gaseous Pt(CO)2(PH3), name: dicarbonyl(phosphine)platinum by binary-encounter-Bethe (BEB) theory on Hartree-Fock orbitals with an ωB97M-V threshold (remark: not checked against measurements; Hartree-Fock's electronic state may differ from DFT's) => total electron-impact ionization cross section at 70 eV 15.4 Å², total electron-impact ionization cross section at 100 eV 15.3 Å², total electron-impact ionization cross section at 200 eV 12.5 Å², total electron-impact ionization cross section at 500 eV 7.56 Å², total electron-impact ionization cross section at 1000 eV 4.64 Å²
gaseous SiH3I, name: iodosilane by binary-encounter-Bethe (BEB) theory on Hartree-Fock orbitals with an ωB97M-V threshold (remark: not checked against measurements) => total electron-impact ionization cross section at 70 eV 9.70 Å², total electron-impact ionization cross section at 100 eV 8.86 Å², total electron-impact ionization cross section at 200 eV 6.41 Å², total electron-impact ionization cross section at 500 eV 3.50 Å², total electron-impact ionization cross section at 1000 eV 2.06 Å²
gaseous GaMe2(dmp), name: (3-dimethylaminopropyl)dimethylgallium by binary-encounter-Bethe (BEB) theory on Hartree-Fock orbitals with an ωB97M-V threshold (remark: not checked against measurements) => total electron-impact ionization cross section at 70 eV 24.1 Å², total electron-impact ionization cross section at 100 eV 23.6 Å², total electron-impact ionization cross section at 200 eV 18.9 Å², total electron-impact ionization cross section at 500 eV 11.3 Å², total electron-impact ionization cross section at 1000 eV 6.91 Å²
gaseous Pd(allyl)(OH), name: (allyl)(hydroxo)palladium by binary-encounter-Bethe (BEB) theory on Hartree-Fock orbitals with an ωB97M-V threshold (remark: not checked against measurements; Hartree-Fock's electronic state may differ from DFT's) => total electron-impact ionization cross section at 70 eV 13.9 Å², total electron-impact ionization cross section at 100 eV 13.9 Å², total electron-impact ionization cross section at 200 eV 11.6 Å², total electron-impact ionization cross section at 500 eV 7.10 Å², total electron-impact ionization cross section at 1000 eV 4.38 Å²
gaseous SiMe3(acac), name: (acetylacetonato)trimethylsilane by binary-encounter-Bethe (BEB) theory on Hartree-Fock orbitals with an ωB97M-V threshold (remark: not checked against measurements) => total electron-impact ionization cross section at 70 eV 24.5 Å², total electron-impact ionization cross section at 100 eV 24.2 Å², total electron-impact ionization cross section at 200 eV 19.6 Å², total electron-impact ionization cross section at 500 eV 11.6 Å², total electron-impact ionization cross section at 1000 eV 7.08 Å²